DFT results

wurtzite AlN with Ca on 16.7% of the cation sites and Hf on 16.7% of the cation sites, (0001) film at -2% biaxial strain, one quasi-random Al32Ca8Hf8N48 cell
functional: r2SCAN
remark: the same calculation in r2SCAN+rVV10 missed its lab check
electromechanical coupling kt²: 5.0 %

wurtzite-type GaN with yttrium substituted on 33.3% of the cation sites, (0001) film, biaxial strain ε = +1%, one quasi-random cation arrangement in a Ga32Y16N48 cell
functional: r2SCAN
remark: not checked against measurements
electromechanical coupling kt²: 11.9 %